formula  case  theory  remark  nuclear quadrupole interaction constant C_Q(¹¹⁵In) [MHz]  electric field gradient asymmetry parameter
am-InGaZnO4  In atom (neighbours O at 2.11, 2.17, 2.20, 2.32 and 2.40 Å; H at 1.82 Å; nearest metal Ga at 3.04 Å; 1.82 Å from the defect) at an O vacancy holding one H (charge -1; as H on metal; the missing O was bonded to 2 In and 1 Ga; nearest metals In at 1.9 Å, In at 2.5 Å, Ga at 3.1 Å, Ga at 3.7 Å and Ga at 3.8 Å)  LAK on r²SCAN geometries  such values missed their lab check, which had only other elements; a learned potential made the glass; it may ionize in a larger cell; metals trap two of the electrons, and in HSE06 such forms are almost never as stable as charge +1  351  0.61